First-principles data

- gas-phase dissociative electron attachment e⁻ + MeOCH2CH2OMe → CH3OCH2CH2OCH2⁻ + H, parent molecule: 1,2-dimethoxyethane: PBE0-D3(BJ)//ωB97X-D3(BJ) (remark: not checked against measurements) thermodynamic threshold (T = 0 K) 3.99 eV
- the CsCl-type RhAl(110) / 7 atomic planes of N-terminated rock-salt TiN(111) / CsCl-type RhAl(110) junction, listed from the bottom up, matched at 6:10:6 surface cells, strained by up to 1.7%, each crystal's close-packed rows turned from the last one's by 19° then 19°: PBEsol (remark: the same calculation in r2SCAN missed its lab check; an idealized interface) work of adhesion between TiN and upper RhAl 2.57 J/m2
- periodic stack of TiO2 and SnO2 (001) layers sharing one rutile lattice, 7 and 1 cation planes in turn, stress-free, space group Pmna, the ideal rutile cell's axes a ≤ b: LDA (remark: the same calculation in PBEsol on the r2SCAN+rVV10 structure missed its lab check) ε_∞ along a 6.89, bb component of the electronic dielectric tensor 6.89, clamped-ion dielectric constant in the c direction 8.05
- diamond cubic Si [Fd-3m], W on Si's site, neutral, 2 unpaired electrons, 1e20 defects/cm³: r2SCAN + T-matrix and Boltzmann transport (remark: this method missed its lab check; leaves out scattering by the defect's spin or reorientation) defect contribution to the mean phonon scattering rate at 1 THz 1.3 ns⁻¹, defect contribution to the mean phonon scattering rate at 1.5 THz 14 ns⁻¹, defect contribution to the mean phonon scattering rate at 2 THz 330 ns⁻¹, defect contribution to the mean phonon scattering rate at 3 THz 89 ns⁻¹, defect contribution to the mean phonon scattering rate at 4 THz 150 ns⁻¹, defect contribution to the mean phonon scattering rate at 6 THz 110 ns⁻¹
- gas-phase reaction MoOCl4 + H2 → Mo(O)HCl3 + HCl: r2SCAN-D4//PBE0-D3(BJ) (remark: not checked against measurements) one-step activation enthalpy at 298 K relative to the separated reactants 128.5 kJ mol⁻¹
- hydroxylated monoclinic ZrO2(-111), with 4.5 bridging OH per nm², bis(cyclopentadienyl)ruthenium adsorbed, 1.33 nm² cell, gas at 10 Pa: transition-state theory on rev-vdW-DF2//r2SCAN+rVV10 (remark: not checked against measurements) lg θ_eq for molecular adsorption at 250 °C, with no reactions considered -6.8
- zircon-type hafnium silicate, Si-site vacancy, charge -2, spin 1, about C2 symmetry, nucleus: Si with 4 O at 1.62 to 1.63 Å, 3.73 Å from the atom with the most spin, mean of 2 alike: DD-PBE0 on HSE06 geometries (remark: this charge is never the stable one; the isotropic part lacks core polarization) isotropic hyperfine constant a(²⁹Si) -12.6 MHz, anisotropic HF interaction constant b for ²⁹Si (defined by A∥ = a + 2b) -1.40 MHz
- reaction Ru(cyclo[C(CH(CH2)(CH3))CHCHC(CH3)CHCH])* → Ru* + cyclo[C(CH(CH2)(CH3))CHCHC(CH3)CHCH]* on Ru(10-15): RPBE//rev-vdW-DF2 (remark: this method puts whole depositions too far uphill) reaction energy E_rxn, non-interacting separate adsorbates 0.03 eV
- aluminum [No. 225], F occupying an off-center position inside the Al vacancy, periodic simulation cell of 108 sites: r²SCAN net Bader charge of fluorine -1.05 e, nearest F–Al separation 1.95 Å, off-center displacement of F 1.54 Å, coordination number of F 3, relaxation volume 2.5 Å³, lowest principal component of the defect's elastic dipole -1.5 eV
- amorphous oxide of In and Zn in the atomic ratio 1:3, O atom (neighbours Zn at 1.90 Å (which has 4 O), Zn at 1.95 Å (4 O), Zn at 2.13 Å (4 O), In at 2.15 Å (6 O); 2.44 Å from the defect) at interstitial H (charge -1; as H on metal; nearest metals Zn at 1.7 Å, Zn at 1.7 Å, Zn at 2.6 Å, Zn at 2.6 Å and Zn at 2.7 Å): r2SCAN ΔSCF (remark: not checked against measurements; a learned potential made the glass; usually not the lowest form at this charge; without the cell's charged background, about 0.2 eV higher per unit of positive charge) ΔBE(O 1s) relative to the O mean in the defect-free film -0.46 eV
- dititanium nitride [No. 136], Sn on the N site, element-rich limits at μ_i = μ_i(pure element) or where a vacancy formation energy reaches zero, other compounds neglected: PBEsol on r2SCAN geometries (remark: not checked against measurements) Sn impurity formation energy in the Ti-rich limit, referenced to bulk Sn 5.31 eV, Sn impurity formation energy in the N-rich limit, referenced to bulk Sn 9.73 eV
- Au(111) (clean surface), ordered monolayer of the thiol C11H24S (R-SH → RS* + ½ H2, R = undecyl), 4.58 molecules/nm², 1 per cell: rev-vdW-DF2 (remark: this kind of calculation missed its lab check; without the metal adatoms that real thiolates bind; such tilts were far too large; without the herringbone reconstruction) θ_tilt of the chains (vs surface normal) 38 °